Formula, Symmetry, Method, Remark, Enthalpy of formation [eV/atom]
RuRhPtAl3, "Amm2, no. 38", r2SCAN+SOC, doubtful: it includes the strain energy of another functional's geometry, -1.04
CdHg2S3, Cc, r2SCAN+D3(BJ)+SOC, doubtful: it includes the strain energy of another functional's geometry, -0.47
Mo12RhPb3, "Fm-3, no. 202", MACE-MPA-0 (machine-learned potential), -, 0.30
Mg3SSe2, "Immm, no. 71", r2SCAN, -, -1.53
Bi2In3SbTe9, Cm, r2SCAN+SOC, doubtful: it includes the strain energy of another functional's geometry, -0.26
IrPb, Cmcm, PET-OMAD-S (machine-learned potential), -, 0.31
MoRh4, "I4/m, no. 87", PBEsol, -, -0.15
AlSiO3, "P-31m, no. 162", RPA@r2SCAN, -, -2.86
CsKS, P4/nmm, r2SCAN, -, -1.27
BaCaAu2As2, "P-3m1, no. 164", PBEsol, -, -0.92
MgCu2I4, "I-42m, no. 121", PBEsol+D3(BJ), -, -0.78
Ca2Sc3InO8, Cm, SevenNet-0 (machine-learned potential), -, -3.06